Task: estimate the harmonic transition-state theory on optB88-vdW//rev-vdW-DF2 result for CH2NCH2* dissociation to CH2NCH* + H* on the NiSi(111) surface exposing both Ni and Si (remark: the same calculation in rev-vdW-DF2 missed its lab check on barriers).
Answer: 200 °C forward rate constant, log10(k/s⁻¹) 1.1, 300 °C forward rate constant, log10(k/s⁻¹) 3.2, 400 °C forward rate constant, log10(k/s⁻¹) 4.7 and 300 °C reverse rate constant per site at unit coverages, log10(k/s⁻¹) 3.4

Q: What does ωB97M-V//ωB97X-D3(BJ) give for TeI4⁺(g) dissociating from its rearranged geometry to TeI3⁺(g) and I(g) (remark: not checked against measurements)?
A: The E_diss at 0 K is 0.35 eV.

Q: What does r²SCAN give for the oxygen interstitial paired with the fluorine interstitial in 4H-silicon carbide (4H structure, charge state -1, at the carbon site coordinated by 4 silicon atoms at 1.88 to 1.90 Å) (remark: such values missed their lab check)?
A: The initial-state C 1s core-level binding energy shift relative to the pristine crystal for an atom 4.3 Å from the defect center is -0.61 eV.

Task: estimate the r2SCAN-D4//ωB97X-D3(BJ) result for the gas-phase dissociation SeO2 → SeO + O (remark: not checked against measurements).
Answer: bond dissociation energy at 0 K 4.10 eV

Q: What does rev-vdW-DF2 give for CH3O* dissociation to HCHO* + H* on the IrAl(110) surface exposing both Al and Ir (remark: not checked against measurements)?
A: The reaction energy for separately adsorbed reactants and products is 0.04 eV.

Q: What does r2SCAN+rVV10 give for the reaction GeH3* → GeH2* + H* (decomposition of an adsorbed fragment; the group's H moves to a surface Si atom that is three or more bonds from its site, and its Ge atom bonds to a surface Si atom that is bonded to its site) at the two atoms of one dimer (Si-GeH3 and Si-H) on otherwise clean Si(001)-2×1, strained by −1.5% in its plane (2.29 nm² cell) (remark: not checked against measurements; a bare dimer is flat rather than buckled in some state; other bonds change too; the path was followed in a higher electronic state)?
A: The reaction energy ΔE is -0.06 eV.

Task: estimate the HSE06 on r2SCAN geometries result for a Ga atom (neighbours O at 1.82, 1.83 and 1.90 Å; nearest metal Ga at 3.15 Å; 1.87 Å from the defect) with the most spin in its sphere at an O vacancy (charge +1; the missing O was bonded to 3 Ga; nearest metals Ga at 1.9 Å, Ga at 2.1 Å, Ga at 2.3 Å, Ga at 3.3 Å and In at 3.4 Å) in amorphous In-Ga oxide (In:Ga = 1:1) (remark: a learned potential made the glass; the structure isn't a minimum in HSE06; it may ionize in a larger cell; this form is never the stable one in HSE06).
Answer: atomic s spin population ρs in the PAW sphere 0.087 electrons, atomic p spin population (PAW sphere) 0.090 electrons and d component of the site-projected spin magnetisation (PAW sphere) 0.011 electrons

Task: estimate the LAK + a wind-force scattering model result for a single Si self-diffusion hop by the vacancy mechanism in palladium monosilicide (PdSi) (No. 62) (jump distance 2.76 Å, fractional displacement (-0.35, -0.5, -0.14)) (remark: the same calculation in r2SCAN missed its lab check; its sign is often wrong in transition metals).
Answer: K (= Z*w·ρ, j ∥ jump direction, negative along the electron flow) -159 μΩ·cm

Task: estimate the LDA result for perovskite SrTiO3 with 1 Sc and 1 Ta both substituting for Ti per 4 formula units (lowest-energy config. found, stress = 0, SG P1, pseudocubic a ≤ b ≤ c) (remark: the same calculation in PBEsol on the r2SCAN+rVV10 structure missed its lab check).
Answer: ε∞,aa 5.44, electronic dielectric constant ε∞ along b 5.46 and c-axis electronic dielectric constant 5.47

Task: estimate the ωB97M-V//ωB97X-D3(BJ) result for the gas-phase protolysis RhCp(CO)2 + HI → RhI(CO)2 + CpH.
Answer: Eckart tunnelling factor κ at 100 °C for the highest TS 2.5, Eckart tunnelling factor κ at 200 °C for the highest TS 1.8, Eckart tunnelling factor κ at 300 °C for the highest TS 1.5 and Eckart tunnelling factor κ at 400 °C for the highest TS 1.3

Task: estimate the DD-RSH-CAM result for lanthanum substituting for silicon in zirconium silicate (ZrSiO4) (No. 141) (remark: less sure for a partly filled d or f shell; this method missed its lab check).
Answer: charge-state transition level (+3/+2) referenced to the VBM 1.34 eV, charge-state transition level (+3/+2) under the CBM 6.64 eV, charge-state transition level (+2/+1) referenced to the VBM 1.88 eV and charge-state transition level (+2/+1) under the CBM 6.09 eV

Q: What does HSE06 on r2SCAN geometries give for a Ga atom (neighbours O at 1.79, 1.83 and 1.85 Å; nearest metal Ga at 2.90 Å; 1.86 Å from the defect) at an O vacancy (charge +1; the missing O was bonded to 2 Ga and 1 Zn; nearest metals Ga at 1.7 Å, Ga at 1.9 Å, Zn at 2.3 Å, Ga at 3.6 Å and In at 3.8 Å) in InGaZnO4 (amorphous, low density, 4.75 g/cm³) (remark: a learned potential made the glass; this form is never the stable one in HSE06)?
A: The atomic s spin population ρs in the PAW sphere is 0.035 electrons, the atomic p spin population (PAW sphere) is 0.058 electrons and the d component of the site-projected spin magnetisation (PAW sphere) is 0.015 electrons.

Q: What does r²SCAN give for interstitial C next to interstitial H in C (Fd-3m) (charge +1, Cs symmetry, local vibrational mode: the 4th highest of 6 found about its light atoms, a bend or wag of H across its bond to C)?
A: The harmonic wavenumber is 1741 cm⁻¹.

Q: What does r²SCAN give for polar orthorhombic (Pca21) Hf0.5Zr0.5O2 with Ga on 12.5% of the cation sites and Ta on 12.5% of the cation sites (cell and ions relaxed to zero stress, single Hf12Zr12Ga4Ta4O64 SQS cell, single-domain state, 1 along the long axis, 3 along P measured from the fluorite phase) (remark: not checked against measurements; the polar phase is strongly distorted)?
A: The piezoelectric tensor component e31 is -3.99 C m⁻², the piezoelectric tensor component e32 is -3.37 C m⁻², the piezoelectric tensor component e15 is -0.57 C m⁻² and the piezoelectric tensor component e24 is 0.54 C m⁻².

Task: estimate the ωB97M-V//r2SCAN+rVV10 result for GeH4 adsorbed on dried amorphous SiO2, with strained, exposed Si and 1.4 free OH per nm² (coverage 0.69 per nm², intact) (remark: the same calculation in r2SCAN+rVV10 missed its lab check; one small patch, and a learned potential made the glass; the surface is metastable, as it has a lower form).
Answer: adsorbate binding energy Eb (more negative = stronger binding) -0.34 eV

Task: estimate the PBEsol on r2SCAN+rVV10 geometries result for TiO2:Mg (rutile, 1 Mg_Ti + 1 V_O in 8 f.u.) (most stable configuration found, (110)-oriented film coherently strained on MoO2, P1 symmetry, ideal rutile axes with a ≤ b) (remark: not checked against measurements; for one orientation of the dopants).
Answer: mean O Born charge Z* parallel to a -2.47 e, mean Born effective charge Z*bb of O -2.46 e and site-averaged BEC of O along c -3.09 e